Q: What does MACE-MPA-0 (machine-learned potential) give for a neutral Al vacancy in B20 PtAl (P2_13, No. 198) (32-atom cell, Pt-rich)?
A: The defect formation energy is 0.09 eV.

Q: What does LDA give for a neutral Al vacancy in Al4CoIr (P4/mmm, No. 123) (24-atom cell, from the pure elements)?
A: The defect formation energy is 2.16 eV.

Q: What does r²SCAN give for a neutral S vacancy (site 2 of 4) in a sheet of TaZr2HfS8 (24-atom cell, from the pure elements)?
A: The defect formation energy is 3.33 eV.

Task: estimate the optB88-vdW result for a neutral Te vacancy in CdSnTe2 (R-3m, No. 166) (28-atom cell, from the pure elements).
Answer: defect formation energy 1.77 eV

Q: What does SevenNet-l3i5 (machine-learned potential) give for a neutral interstitial Li atom in TiAsCl (P3m1, No. 156) (under +1% of biaxial strain in the (0001) plane, 27-atom cell, from the pure elements) (remark: doubtful: it includes the strain energy of another functional's geometry)?
A: The defect formation energy is -1.48 eV.

Task: estimate the r²SCAN+rVV10 result for a neutral P antisite on the As site in In4P3As (Amm2, No. 38) (32-atom cell, from the pure elements) (remark: doubtful: it includes the strain energy of another functional's geometry).
Answer: defect formation energy -0.02 eV

Task: estimate the LDA result for a neutral Sb interstitial in GeBi3SbTe7 (P3m1) (36-atom cell, from the pure elements) (remark: doubtful: it includes the strain energy of another functional's geometry).
Answer: defect formation energy 1.30 eV

Task: estimate the PBE+D3(BJ) result for a neutral Nb vacancy in NbTaS2Se2 (P-6m2, No. 187) (24-atom cell, from the pure elements).
Answer: defect formation energy 5.91 eV

Q: What does PBE+D3 give for a neutral interstitial Li atom in Cd3ZnTe4 (P-43m, No. 215) (32-atom cell, from the pure elements) (remark: doubtful: it includes the strain energy of another functional's geometry)?
A: The defect formation energy is 0.34 eV.

Q: What does GGA-PBE give for a neutral Ca vacancy in Au5Ca (F-43m, No. 216) (24-atom cell, Ca-rich) (remark: doubtful: it includes the strain energy of another functional's geometry)?
A: The defect formation energy is 3.65 eV.

Q: What does rev-vdW-DF2 give for a neutral Ge vacancy in Zn3GeO4 (R3m) (32-atom cell, from the pure elements)?
A: The defect formation energy is 0.21 eV.

Q: What does PBE+D3(BJ) give for a neutral Sb-on-Se antisite (next to 3 Bi and 3 Sb) in BiSb3Se3Te3 (Cm) (30-atom cell, from the pure elements)?
A: The defect formation energy is 1.39 eV.

Task: estimate the GGA-PBEsol result for a neutral Ca vacancy (4-fold site) in Ca3SnH2 (Cmcm) (24-atom cell, from the pure elements).
Answer: defect formation energy 3.47 eV

Q: What does SevenNet-l3i5 (machine-learned potential) give for a neutral Al antisite on the Ga site in Al2GaInN4 (Cm, No. 8) (32-atom cell, from the pure elements)?
A: The defect formation energy is -1.88 eV.

Q: What does r²SCAN give for a neutral Ge vacancy (site 1 of 2) in Ge2PbC3 (P3m1, No. 156) (24-atom cell, from the pure elements)?
A: The defect formation energy is 0.47 eV.

Task: estimate the PET-MAD-S 1.6 (machine-learned potential) result for a neutral In vacancy (site 5 of 6) in In6PAs5 (Cm, No. 8) (36-atom cell, from the pure elements).
Answer: defect formation energy 3.95 eV

Task: estimate the r²SCAN result for a neutral O vacancy (site 2 of 2) in Ti3Sr2BaO9 (P-3m1, No. 164) (30-atom cell, from the pure elements) (remark: doubtful).
Answer: defect formation energy 5.68 eV

Task: estimate the MACE-MPA-0 (machine-learned potential) result for a neutral Al vacancy (site 1 of 3) in Al3InO6 (Cm, No. 8) (30-atom cell, from the pure elements).
Answer: defect formation energy 10.91 eV

Q: What does PW91 give for a neutral Sb-on-In antisite (site 4 of 4) in In4GaAlSb6 (Pm) (24-atom cell, from the pure elements) (remark: doubtful: it includes the strain energy of another functional's geometry)?
A: The defect formation energy is 1.39 eV.

Task: estimate the GGA-PBE result for a neutral Al antisite on the In site in InAlGa2O6 (R3, No. 146) (40-atom cell, from the pure elements) (remark: doubtful: it includes the strain energy of another functional's geometry).
Answer: defect formation energy -3.82 eV

Q: What does GGA-PBE give for a neutral Ag vacancy in Ag2Na (Fd-3m, No. 227) (24-atom cell, Ag-rich)?
A: The defect formation energy is 0.71 eV.

Q: What does r²SCAN give for a neutral Al vacancy (next to 8 Al and 4 Ta) in TiTaAl6 (P4/mmm) (32-atom cell, from the pure elements)?
A: The defect formation energy is 2.44 eV.

Task: estimate the GGA-PBEsol result for a neutral Cr vacancy in VCrO3 (R3c, No. 161) (40-atom cell, from the pure elements).
Answer: defect formation energy 1.37 eV

Q: What does GGA-PBE give for a neutral P antisite on the As site (site 2 of 4) in Al4PAs3 (Cm, No. 8) (32-atom cell, from the pure elements)?
A: The defect formation energy is -0.24 eV.

Task: estimate the PET-OMAD-S (machine-learned potential) result for a neutral Ga antisite on the As site (site 2 of 4) in Ga5As4Sb (Cm, No. 8) (30-atom cell, from the pure elements).
Answer: defect formation energy 1.75 eV

Task: estimate the PET-OMat-S (machine-learned potential) result for a neutral Mg vacancy (site 1 of 2) in Mg3B2O6 (Pnnm, No. 58) (44-atom cell, from the pure elements).
Answer: defect formation energy 8.92 eV

Q: What does r²SCAN give for a neutral O vacancy (next to 1 Ga and 3 Zn) in InGaZnO4 (R3m) (28-atom cell, from the pure elements)?
A: The defect formation energy is 4.71 eV.

Q: What does r²SCAN give for a neutral Al interstitial in GaAlN2 (Cm) (36-atom cell, from the pure elements)?
A: The defect formation energy is 7.73 eV.

Task: estimate the vdW-DF-cx result for a neutral interstitial Li atom in AlGa3N4 (P3m1, No. 156) (under +3% of biaxial strain in the (0001) plane, 32-atom cell, from the pure elements) (remark: doubtful: it includes the strain energy of another functional's geometry).
Answer: defect formation energy 2.47 eV

Q: What does GGA-PBEsol give for a neutral O vacancy (site 2 of 3) in GeSi3O8 (Cmmm, No. 65) (24-atom cell, from the pure elements)?
A: The defect formation energy is 5.31 eV.

Task: estimate the vdW-DF-cx result for a neutral Ge vacancy (next to 3 Co and 6 Ti) in Co3Ti3Ge2Si (P3, No. 143) (27-atom cell, from the pure elements) (remark: doubtful: it includes the strain energy of another functional's geometry).
Answer: defect formation energy 2.93 eV

Task: estimate the r²SCAN result for the neutral S self-interstitial in RuGeS (Pmn2_1, No. 31) (24-atom cell, from the pure elements).
Answer: defect formation energy 3.99 eV